Calculated properties

gallium(III) antimonide in F-43m, isotropic in-plane tensile strain, (110) orientation, out-of-plane lattice spacing optimized by r²SCAN -> ΔV/V_0 at 0.8% biaxial strain 1.2 %, ΔV/V_0 at 2% biaxial strain 3.1 %, ΔV/V_0 at 4% biaxial strain 6.4 %, ΔV/V_0 at 6% biaxial strain 9.8 %, ΔV/V_0 at 8% biaxial strain 13.3 %, ΔV/V_0 at 10% biaxial strain 16.9 %
Al3Sc in Pm-3m, L12 structure, in tension along [211], other stresses relaxed by r²SCAN (remark: past the first instability in r2SCAN) -> volume change at 17.5% tensile strain 11.7 %, volume change at 20% tensile strain 13.3 %, volume change at 22.5% tensile strain 14.9 %, volume change at 25% tensile strain 16.4 %, volume change at 27.5% tensile strain 17.7 %
indium monoarsenide in F-43m, [211] tensile deformation with full transverse and shear relaxation by r²SCAN -> volume change at 1% tensile strain 0.4 %, volume change at 2.5% tensile strain 1.1 %, volume change at 5% tensile strain 2.3 %, volume change at 7.5% tensile strain 3.5 %, volume change at 10% tensile strain 4.7 %, volume change at 12.5% tensile strain 6.0 %
aluminium arsenide in F-43m, isotropic in-plane tensile strain, (111) orientation, out-of-plane lattice spacing optimized by r²SCAN -> ΔV/V_0 at 12% biaxial strain 19.8 %, ΔV/V_0 at 14% biaxial strain 23.4 %, ΔV/V_0 at 16% biaxial strain 27.0 %, ΔV/V_0 at 18% biaxial strain 30.7 %, ΔV/V_0 at 20% biaxial strain 34.4 %, ΔV/V_0 at 22% biaxial strain 38.2 %
copper in Fm-3m, ordered Ca-for-Cu substitution (1 per 16 Cu sites), neutral Cu15Ca cell of space group Im-3m, uniaxial tension along [110], other stress components relaxed by r²SCAN -> volume change at 1% tensile strain 0.3 %, volume change at 2.5% tensile strain 0.6 %, volume change at 3.8% tensile strain 0.9 %, volume change at 4.4% tensile strain 1.0 %, volume change at 5% tensile strain 1.1 %, volume change at 6.1% tensile strain 1.2 %
ZrSi2 in Cmcm, C49 structure, axes c < a < b, in shear on (100) along [001], other stresses relaxed by r²SCAN (remark: past the first instability in r2SCAN) -> volume strain ε_V under 14% applied shear strain 2.6 %, volume strain ε_V under 17.5% applied shear strain 3.9 %, volume strain ε_V under 21% applied shear strain 5.2 %, volume strain ε_V under 24.5% applied shear strain 6.7 %, volume strain ε_V under 28% applied shear strain 8.2 %